Computed values

Within r2SCAN, gallium impurity at the (10-12)[1-210] symmetric tilt boundary in hexagonal close-packed ruthenium (substituting on the most open Ru site, one solute atom per 0.69 nm²) (remark: this method missed its lab check) is found to have a segregation energy from a substitutional site in bulk Ru (negative if bound) of -0.12 eV.